Simulation summary

Compound & System & Functional & Remark & Decimal log of the ratio of uptake rates on TiSi$_{2}$(001) and on SiO$_{2}$ at 150 °C & Decimal log of the ratio of uptake rates on TiSi$_{2}$(001) and on SiO$_{2}$ at 250 °C & Decimal log of the ratio of uptake rates on TiSi$_{2}$(001) and on SiO$_{2}$ at 350 °C \\
\hline
bare C54-TiSi2(001) versus amorphous SiO2 with 4.1 OH per nm² & initial uptake of HfCl4 after the inhibitor bis(dimethylamino)dimethylsilane (100 Pa; a full layer wherever it stays), precursor at 10 Pa & transition-state theory on optB88-vdW//r²SCAN+rVV10 (no better than guessing on published processes) & r2SCAN+rVV10 missed its lab check on sticking probabilities; first steps on ideal surfaces, not a film's selectivity; one patch of a glass that a learned potential made; the slab has a lower form; this approach missed its lab check on selectivity; uptake on SiO2 is rough; uptake on TiSi2(001) may be too high & -2.0 & 0.4 & 0.9 \\